DFT results

| Compound | Space group | Case | Functional | Remark | Result |
|---|---|---|---|---|---|
| trigonal Ag2Fe2TiSe6 | P-31m, trigonal | - | DFT-PBEsol | - | density 6.714 g/cm^3; mean NN distance 2.485 Å; cell parameter a 5.856 Å; lattice constant c 7.071 Å; mean bond length between the Fe site and its 6 nearest neighbours 2.398 Å |
| tetragonal EuFCl | P4/nmm, tetragonal | ε_[001] = +2%, uniaxial | PBEsol+SOC | - | magnetic moment per atom 2.32 μB per atom |
| monoclinic BaSrAu2Sn | C2, monoclinic | ordered, space group Imm2, 100% unlike pairs | DFT-r2SCAN | - | atomic volume 29.0 Å³ per atom |
| tetragonal YScSe | P4/nmm, tetragonal | (001) biaxial strain, ε = +0.8% | LAK | - | DOS within ~0.2 eV of EF 0.735 states/eV per atom |
| MgPd5Zn2 | I4/mmm | - | DFT-r2SCAN | - | cell parameter a 4.116 Å; lattice constant c 13.77 Å; density 9.782 g/cm^3; mean NN distance 2.637 Å |
| spinel nickel germanate | - | ε_[110] = +3%, uniaxial | MACE-MPA-0 (machine-learned potential) | - | energy difference ΔE with respect to the unstrained lattice 6.604 meV atom⁻¹; tension-positive uniaxial stress 6.921 GPa |
| Ga4Al2N5Sb | Cm | - | TASK | doubtful | DOS within ~0.4 eV of EF 0.150 states/eV per atom |
| monoclinic CoNi2Ge4 | C2/m, monoclinic | - | DFT-PBEsol | - | DOS within ~0.2 eV of EF 0.367 states/eV per atom |